DFT-PBEsol predicts that diiron silicide [P$\bar{3}$m1, trigonal] (+1% (0001) biaxial strain) has a lowest zone-center optical phonon frequency (negative if imaginary) of 216.6 cm^-1.
DFT-PBEsol gives lithium arsenide [Pm$\bar{3}$n, cubic] a ρ of 2.764 g/cm^3, a mean NN distance of 2.503 Å, a lattice parameter a of 4.863 Å and an average As-site bond length (12 nearest neighbors) of 2.719 Å. As measured, Li3As (Na3As type, P63/mmc) has a density of 2.42 g/cm³.